Relaxed structures from a DFT study of S on O's site in MgO (Fm-3m)

They can include metastable forms, forms that only their symmetry keeps from distorting, and reference structures, such as a clean host or a free molecule. Many lattices were held, and may come from another functional. Learned potentials proposed many of the starting structures, and made any amorphous part.

A supercell with the defect (80 Mg, 79 O and 1 S atoms, charge +3, net moment 1 μB), relaxed in HSE06:
160
Lattice="4.2038 8.4076 -8.4076 8.4076 8.4076 4.2038 8.4076 -8.4076 4.2038" pbc="T T T"
O 8.382 4.236 -6.302
Mg 4.106 6.025 -6.304
O 6.234 6.376 -6.274
Mg 6.74 8.581 -5.993
O 8.399 2.108 -4.205
Mg 10.478 2.129 -4.213
O 12.586 2.074 -4.191
Mg 4.2 4.155 -4.17
O 6.291 4.208 -4.21
Mg 8.401 4.209 -4.203
O 10.51 4.207 -4.208
O 4.21 6.334 -4.242
Mg 6.303 6.297 -4.157
O 8.405 6.322 -4.218
Mg 10.536 6.306 -4.201
O 10.548 8.406 -4.194
O 8.42 10.5 -4.204
Mg 10.532 10.507 -4.204
O 10.506 12.598 -4.206
O 6.356 8.426 -4.11
Mg 8.522 8.408 -4.093
S 13.065 -0.121 -2.451
O 8.378 -0.001 -2.115
Mg 10.342 -0.007 -2.144
Mg 4.191 2.088 -2.079
O 6.292 2.095 -2.092
Mg 8.39 2.113 -2.111
O 10.554 2.067 -2.117
O 14.766 2.151 -2.06
Mg 12.615 2.306 -2.07
O 4.191 4.189 -2.093
Mg 6.301 4.193 -2.096
O 8.412 4.196 -2.112
Mg 10.498 4.231 -2.108
O 12.617 4.255 -2.1
Mg 14.742 4.253 -2.08
O 6.299 6.297 -2.1
Mg 8.41 6.294 -2.098
O 10.511 6.306 -2.113
Mg 12.62 6.324 -2.103
O 14.716 6.313 -2.095
Mg 6.327 8.415 -2.06
O 8.425 8.406 -2.083
Mg 10.539 8.403 -2.097
O 12.623 8.403 -2.102
Mg 14.709 8.402 -2.108
Mg 8.409 10.518 -2.092
O 10.508 10.498 -2.107
Mg 12.61 10.474 -2.104
O 14.713 10.493 -2.093
Mg 16.804 10.509 -2.103
O 12.607 12.524 -2.1
Mg 14.71 12.525 -2.085
Mg 10.471 12.558 -2.107
O 2.081 2.042 -2.044
O 10.592 -0.001 -0.079
Mg 6.345 -2.106 0.004
O 8.433 -2.097 -0.011
Mg 10.517 -2.102 -0.002
Mg 4.39 0.004 0.014
O 6.361 0 -0.002
Mg 8.421 0 -0.004
O 4.161 2.047 0.027
Mg 6.344 2.111 -0.003
O 8.437 2.093 -0.021
Mg 10.527 2.101 -0.01
O 12.635 2.087 -0.017
Mg 2.074 2.188 0.043
Mg 4.206 4.213 0.002
O 6.303 4.188 -0.006
Mg 8.417 4.19 -0.016
O 10.525 4.206 -0.005
Mg 12.613 4.248 0.029
O 14.709 4.223 0.018
Mg 16.815 4.21 0.005
Mg 6.3 6.292 -0.013
O 8.413 6.29 -0.018
Mg 10.512 6.296 -0.029
O 12.601 6.322 0.02
Mg 14.706 6.313 0.01
O 16.805 6.303 0.001
Mg 18.877 6.265 -0.027
Mg 8.397 8.406 -0.047
O 10.52 8.406 -0.042
Mg 12.626 8.404 -0.015
O 14.699 8.406 0.013
Mg 16.772 8.404 -0.03
O 18.847 8.401 -0.038
Mg 10.511 10.513 -0.023
O 12.601 10.489 0.023
Mg 14.704 10.497 0.012
O 10.521 12.604 0
Mg 14.728 2.166 0.063
Mg 12.651 0.015 0.186
O 1.604 -0.012 0.517
Mg 10.506 8.406 1.922
Mg 8.398 6.254 2.041
O 8.416 8.408 1.981
Mg 6.315 -4.201 2.1
O 8.42 -4.208 2.102
Mg 10.51 -4.197 2.103
Mg 4.291 -2.107 2.114
O 6.336 -2.104 2.097
Mg 8.431 -2.1 2.096
O 10.525 -2.098 2.09
Mg 12.608 -2.119 2.13
O 4.354 0.006 2.102
Mg 6.387 0.008 2.121
O 8.444 0 2.083
Mg 10.512 0 2.121
O 12.615 0.003 2.142
O 6.339 2.111 2.092
Mg 8.432 2.098 2.087
O 10.528 2.098 2.091
Mg 12.612 2.128 2.137
O 14.709 2.122 2.119
Mg 4.292 2.181 2.111
O 4.221 4.219 2.101
Mg 6.32 4.21 2.089
O 8.423 4.191 2.079
Mg 10.511 4.193 2.094
O 12.596 4.225 2.121
Mg 14.707 4.224 2.121
O 16.813 4.208 2.104
O 6.306 6.315 2.084
Mg 12.598 6.32 2.123
O 14.696 6.317 2.124
Mg 16.794 6.291 2.096
O 18.927 6.313 2.083
O 10.49 6.36 2.143
Mg 14.723 8.407 2.094
O 12.558 8.407 2.168
O 8.367 6.262 4.149
Mg 8.4 -4.159 4.189
O 10.502 -4.198 4.212
O 8.419 -2.096 4.195
Mg 10.512 -2.094 4.207
O 12.609 -2.108 4.204
Mg 8.429 -0.002 4.205
O 10.511 -0.001 4.201
Mg 12.592 0.001 4.2
O 14.703 0.004 4.187
O 8.419 2.09 4.191
Mg 10.509 2.088 4.205
O 12.607 2.117 4.216
Mg 14.707 2.121 4.2
O 16.82 2.115 4.195
Mg 8.391 4.15 4.162
O 10.496 4.205 4.226
Mg 12.603 4.21 4.216
O 14.703 4.226 4.216
Mg 16.822 4.213 4.2
Mg 10.454 6.229 4.21
O 12.544 6.371 4.245
Mg 14.619 -0.001 6.208
Mg 12.603 -2.102 6.298
O 12.589 0.001 6.291
O 14.712 2.1 6.303
Mg 16.81 2.137 6.254
Mg 16.543 -0.023 8.03
